First-principles data

r²SCAN+rVV10//rev-vdW-DF2 run on reaction chain-C6* → 2 CCC* on Al-terminated θ-CuAl2(001), chain-C6: a chain of bare carbon atoms (remark: not checked against measurements; the surface itself rearranges) finished: ΔEr (each adsorbed species calculated separately) = 0.42 eV
HSE run on SiO2 on Si(001) (model 3), Si dangling bond (backed by three Si, a centre of the Pb family) with added SH near the interface, 0.9 Å into the Si from interface 1 (remark: one site in one model; the site was built around H, so may be tight; a lower structure may be missing; not checked against measurements) finished: E_bind (>0 = bound) relative to free SH•, charge 0 before and after = 2.88 eV, binding energy (positive if bound) relative to a free SH radical (Fermi level at the VBM of Si) = 2.88 eV, binding energy (positive if bound) relative to a free SH radical (Fermi level at mid-gap of Si) = 2.88 eV, binding energy (positive if bound) relative to a free SH radical (Fermi level at the CBM of Si) = 2.60 eV
RPBE//rev-vdW-DF2 run on the reaction SiCl2(CH3)2* → SiCl(CH3)2* + Cl* on Ir(111) (remark: not checked against measurements) finished: ΔEr (each adsorbed species calculated separately) = -0.60 eV
rev-vdW-DF2 run on monolayer MoS2 with an adsorbed Ag_6 cluster, unreacted with the surface (remark: the same calculation in r2SCAN+rVV10 missed its lab check; the flat form isn't level) finished: energy of the heaped or upright form less the flat-lying form = -0.21 eV
PBE0-D3(BJ)//ωB97X-D3(BJ) run on gaseous CoS2⁻, quintet, anion of: cobalt disulfide (remark: the triplet is spin-contaminated, so the true gap may differ much; a ground state's spin is unsure) finished: electronic energy of the triplet state with respect to the quintet state = 0.22 eV
ωB97M-V//ωB97X-D3(BJ) run on gas-phase silylation Ni(acac)2 + Si2H6 → Ni(SiH3)(acac) + SiH3OC(CH3)(CHC(CH3)(O)), acac: acetylacetonate (remark: not checked against measurements; a ground state's spin is unsure) finished: ΔrH(298 K) = 102.3 kJ/mol, ΔrG(100 °C, 1 bar) = 91.4 kJ/mol, ΔrG(200 °C, 1 bar) = 88.8 kJ/mol, ΔrG(300 °C, 1 bar) = 86.3 kJ/mol, ΔrG(400 °C, 1 bar) = 83.9 kJ/mol
a collision-limit estimate on PBE0-D3(BJ) run on gas-phase reaction CrCp(CO)2(NO) → CrCp(CO)2 + NO (remark: not checked against measurements) finished: log10 of an upper bound on the high-pressure rate constant in s⁻¹ at 200 °C = -6.7, log10 of an upper bound on the high-pressure rate constant in s⁻¹ at 300 °C = -2.1, log10 of an upper bound on the high-pressure rate constant in s⁻¹ at 400 °C = 1.1
RPBE on rescaled r²SCAN geometries run on cubic scandium trialuminide (Al3Sc) (Pm-3m), freestanding (111) thin film (t = 1.89 nm), 8 atomic layers, with 3.5 O atoms/nm² adsorbed in an ordered layer on the top face, 300 K, current along [10-1] (remark: not checked against measurements) finished: conductance per unit width in the ballistic limit (Fermi energy shifted by -0.2 eV) = 9.83 G₀/nm, conductance per unit width in the ballistic limit (Fermi energy shifted by -0.1 eV) = 8.49 G₀/nm, conductance per unit width in the ballistic limit (Fermi energy shifted by +0.1 eV) = 7.80 G₀/nm, conductance per unit width in the ballistic limit (Fermi energy shifted by +0.2 eV) = 8.72 G₀/nm
r²SCAN run on amorphous InGaZnO4 of low density (4.75 g/cm³), 12 O atoms (those within 4 Å of the defect) at an O vacancy holding one H (charge -1; as H on metal; the missing O was bonded to 2 In and 1 Ga; nearest metals Ga at 1.7 Å, In at 2.6 Å, Ga at 3.2 Å, Zn at 3.3 Å and In at 3.5 Å) (remark: not checked against measurements; a learned potential made the glass; it may ionize in a larger cell; metals trap two of the electrons, and in HSE06 such forms are almost never as stable as charge +1; without the cell's charged background, about 0.2 eV higher per unit of positive charge) finished: mean initial-state ΔEB(O 1s) relative to the same atoms with no defect = -0.24 eV
ωB97M-V//ωB97X-D3(BJ) run on the gas-phase dissociative ionization e⁻ + Pt(CO)2(SMe2) → Pt(CO)2⁺ + Me2S + 2 e⁻ (remark: not checked against measurements; far from the other functionals) finished: reaction threshold energy from thermochemistry at 0 K = 9.44 eV
r²SCAN+rVV10 run on restructured bare (010)-oriented beta-Ga2O3 surface after exchanging 5.1 × 10¹⁴ O atoms/cm² for 2 Br apiece, 1.37 nm² cell (remark: a rebuilt layer, which a real surface needn't reach) finished: vacuum potential energy step change from the unmodified surface, relative to the deep-slab potential = 0.07 eV
PBE0-D3(BJ)//ωB97X-D3(BJ) run on post-reaction complex of the ligand exchange B(CH3)3 + AlH3 → BH(CH3)2 + AlH2(CH3) in the gas phase, singlet (remark: not checked against measurements) finished: enthalpy change from the free reactants at 298 K = -123.1 kJ/mol